{"formula": "fluorite-type Al2Pt", "sg": "Fm-3m, cubic", "case": "(1 1 1) surface, 10.2 Å film", "xc": "revPBE", "surface energy [J/m²]": 1.1}
{"formula": "Pd2LaGe2", "sg": "I4/mmm, tetragonal", "case": "(1 0 0) surface, 4.3 Å film", "xc": "DFT-PBEsol", "surface energy [J/m²]": 1.3}
{"formula": "ZnTeO4", "sg": "Pnma, orthorhombic", "case": "(1 0 0) surface, 14.6 Å film", "xc": "revPBE", "remark": "doubtful: it includes the strain energy of another functional's geometry", "surface energy [J/m²]": 1.0}
{"formula": "face-centered cubic Pt", "case": "(1 1 1) surface, 4.6 Å film", "xc": "PW91", "remark": "doubtful: it includes the strain energy of another functional's geometry", "surface energy [J/m²]": 1.5, "expt.": "Pt (Fm-3m): mean surface energy 2.28 J/m² (solid at melting point)"}
{"formula": "Y2OTe2", "sg": "P-6m2, hexagonal", "case": "(11-20) surface, 8.0 Å film", "xc": "SevenNet-0 (machine-learned potential)", "surface energy [J/m²]": 0.2}
{"formula": "B2 AlFe", "case": "(1 1 0) surface, 6.1 Å film", "xc": "MEAM (force field)", "surface energy [J/m²]": 1.7}
{"formula": "diaspore-type HGaO2", "case": "(0 1 0) surface, 6.0 Å film", "xc": "DFT (LDA)", "remark": "doubtful: it includes the strain energy of another functional's geometry", "surface energy [J/m²]": 1.4}
{"formula": "monoclinic Nb6C5", "case": "(1 1 0) surface, 9.1 Å film", "xc": "SevenNet-0 (machine-learned potential)", "surface energy [J/m²]": 2.3}
{"formula": "Ir2SbAsS2", "sg": "P21, monoclinic", "case": "(0 0 1) surface, 11.8 Å film", "xc": "DFT-PBE", "remark": "doubtful: it includes the strain energy of another functional's geometry", "surface energy [J/m²]": 1.1}
{"formula": "AgHF2", "sg": "R-3m, rhombohedral", "case": "(11-20) surface, 3.7 Å film", "xc": "PET-MAD-S 1.6 (machine-learned potential)", "surface energy [J/m²]": 0.2}
{"formula": "AuCuSb2", "sg": "P-3m1", "case": "(10-10) surface, 11.3 Å film", "xc": "DFT-PBEsol", "remark": "doubtful: it includes the strain energy of another functional's geometry", "surface energy [J/m²]": 0.6}
{"formula": "Hg", "sg": "P63/mmc, hexagonal", "case": "(11-20) surface, 11.4 Å film", "xc": "DFT (LDA)", "surface energy [J/m²]": 1.2}
{"formula": "alpha-quartz SiO2", "case": "(0001) surface, 5.5 Å film", "xc": "non-SCC DFTB (tight binding)", "surface energy [J/m²]": 1.6, "expt.": "SiO2 (quartz, P3121): mean surface energy 0.78 J/m² (powder)"}
{"formula": "CsCl-type CsH", "sg": "Pm-3m, cubic", "case": "(1 1 0) surface, 5.4 Å film", "xc": "DFT-PBEsol", "remark": "doubtful: it includes the strain energy of another functional's geometry", "surface energy [J/m²]": 0.2}
{"formula": "NbTiGe2Si2", "sg": "C2, monoclinic", "case": "(1 0 0) surface, 4.3 Å film", "xc": "DFT-PBE", "surface energy [J/m²]": 1.3}
{"formula": "ZnNaP", "sg": "P4/nmm, tetragonal", "case": "(1 0 0) surface, 6.0 Å film", "xc": "PBE+D3(BJ)", "remark": "doubtful: it includes the strain energy of another functional's geometry", "surface energy [J/m²]": 0.9}
{"formula": "GaAlAu", "sg": "F-43m, cubic", "case": "(1 1 0) surface, 10.6 Å film", "xc": "WC", "remark": "doubtful: it includes the strain energy of another functional's geometry", "surface energy [J/m²]": 1.1}
{"formula": "Na3Li3Cl4I2", "sg": "P2/m", "case": "(110) surface, 6.9 Å film", "xc": "DFT-PBEsol", "surface energy [J/m²]": 0.2}
{"formula": "Ga5As2Sb3", "sg": "R3m, rhombohedral", "case": "(11-20) surface, 8.4 Å film", "xc": "DFT-PBEsol", "surface energy [J/m²]": 0.5}
{"formula": "Al5Cu3Ni2", "sg": "Cm, monoclinic", "case": "(0 1 0) surface, 4.0 Å film", "xc": "PET-OMat-S (machine-learned potential)", "surface energy [J/m²]": 1.5}
{"formula": "NbTaCN", "sg": "R3m, rhombohedral", "case": "(11-20) surface, 4.7 Å film", "xc": "DFT-PBEsol", "surface energy [J/m²]": 3.1}
{"formula": "Al5Co2", "sg": "C2/m, monoclinic", "case": "(1 0 0) surface, 8.4 Å film", "xc": "optB88-vdW", "remark": "doubtful: it includes the strain energy of another functional's geometry", "surface energy [J/m²]": 1.5}
{"formula": "CuPtO2", "sg": "Pmna, orthorhombic", "case": "(1 1 0) surface, 9.9 Å film", "xc": "DFT-r2SCAN", "remark": "doubtful: it includes the strain energy of another functional's geometry", "surface energy [J/m²]": 1.5}
{"formula": "ZnHgS2", "sg": "R3m, rhombohedral", "case": "(11-20) surface, 7.9 Å film", "xc": "MACE-MPA-0+D3(BJ) (machine-learned potential)", "surface energy [J/m²]": 0.4}